Cs3CoO4 (Pmma, orthorhombic)
functional: r2SCAN+U
E_form: -1.25 eV per atom

Rb2MnBr5 (P4/mmm, tetragonal)
functional: r²SCAN
magnetic moment per atom: 0.00 μ_B/atom

Ru2ZrSi (Fm-3m, cubic)
functional: r²SCAN
magnetic moment per atom: 0.00 μ_B/atom

YRh3Si2 (Imma, orthorhombic)
functional: r²SCAN
modulus of rigidity (G): 103 GPa
Young's modulus (Y): 262 GPa

Cs2AuTaS4 (C2)
functional: r2SCAN+rVV10
cell volume per atom: 31.0 Å³ per atom

Co7Ni (Im-3m, cubic)
functional: GGA-PBE
cell volume per atom: 11.1 Å³ per atom

HfMn5Rh6 (C2/m, monoclinic)
functional: r²SCAN
volumetric mass density: 10.22 g/cm3
E_hull (compound itself excluded from the hull): -3 meV/atom
E_coh: 5.18 eV per atom
D(EF): 0.60 per eV per atom

LiBaNbSe4 (I-4, tetragonal)
functional: r2SCANh
magnetic moment per atom: 0.00 μ_B/atom